Computed values

Compound & Case & Theory & Remark & Result \\
\hline
Si(100)-(2×1), with one NH2 and one H on each dimer, and every NH2 on the same side of the row & etch step (*Si)2(*SiH)Si(NH2) + H2O(g) → (*Si)2(*SiH)Si(OH) + NH3(g) (H2O replacing NH2), 1.18 nm² cell & transition-state theory on RPBE//r2SCAN+rVV10 & r2SCAN+rVV10 missed its lab check on barriers & log₁₀ of the barrier-crossing rate (s⁻¹ per free site) from the gas phase at 25 °C and 1 Torr -14.2; log₁₀ of the barrier-crossing rate (s⁻¹ per free site) from the gas phase at 250 °C and 1 Torr -7.6; log₁₀ of the barrier-crossing rate (s⁻¹ per free site) from the gas phase at 600 °C and 1 Torr -4.0; log10 of the forward rate constant (s⁻¹) at 25 °C, starting from the adsorbed reactant -6.4 \\
amorphous SiO2 with 4.1 OH per nm² & etch step (*O)2SiF2 + HCOOH(g) → (*O)SiF2(OCHO) + *OH (HCOOH breaking the Si-O back bond; once the site has reacted with 1 HF), at the Si that starts bonded to F at 1.57, F at 1.58, O at 1.60 and O at 1.61 Å, whose 1.61 Å bond breaks, 1.45 nm² cell & transition-state theory on rev-vdW-DF2//r2SCAN+rVV10 & r2SCAN+rVV10 missed its lab check on barriers; one patch of a glass that a learned potential made; one site of one small amorphous model; the surface is metastable, as it has a lower form & log₁₀ of the barrier-crossing rate (s⁻¹ per free site) from the gas phase at 25 °C and 1 Torr -3.7; log₁₀ of the barrier-crossing rate (s⁻¹ per free site) from the gas phase at 250 °C and 1 Torr -1.8; log₁₀ of the barrier-crossing rate (s⁻¹ per free site) from the gas phase at 600 °C and 1 Torr -0.6; log10 of the forward rate constant (s⁻¹) at 25 °C, starting from the adsorbed reactant -2.5; log10 of the forward rate constant (s⁻¹) at 250 °C, starting from the adsorbed reactant 3.8; log10 of the forward rate constant (s⁻¹) at 600 °C, starting from the adsorbed reactant 7.1 \\